First-principles data

* Cl atom loss from gaseous SiHClBrI to form SiHBrI: CCSD(T)//ωB97X-D3(BJ) (remark: not checked against measurements) BDE at 0 K 4.53 eV
* gas-phase dissociation AlMe2Et → AlMe2 + C2H5: ωB97M-V//ωB97X-D3(BJ) (remark: not checked against measurements) BDE at 0 K 3.36 eV